Calculated properties

DFT-PBE predicts that triclinic yttrium indium gallium nitride (YIn₂Ga₉N₁₂) (P1, no. 1) (-3% (010) biaxial strain) has a mean atomic volume of 12 Å3/atom.